{"compound": "H-transfer step from adsorbed HN(CH3)2 to the Mo(111) surface, HN(CH3)2* → N(CH3)2* + H*", "method": "rev-vdW-DF2", "remark": "not checked against measurements", "energy of reaction with all species adsorbed separately [eV]": -0.61}
{"compound": "breakdown of RuO(C2H5)F3 already adsorbed on ruthenium (0001) into RuOF3* and C2H5*", "method": "RPBE//rev-vdW-DF2", "remark": "this method puts whole depositions too far uphill", "energy of reaction with all species adsorbed separately [eV]": -0.32}